r2SCAN meta-GGA predicts that MgCd2Cu2O5 in Cm, #8 (remark: not the ground state) has a largest atomic spin magnetic moment of 0.657 Bohr magnetons.